formula & space group & functional & enthalpy of formation [eV atom⁻¹] \\
\hline
monoclinic ZnCu$_{3}$Sn$_{3}$SiP$_{8}$ & C2 & PBEsol & -0.07 \\
tetragonal HfCu$_{4}$Zn$_{4}$ intermetallic & I4/mmm & PBEsol & -0.08 \\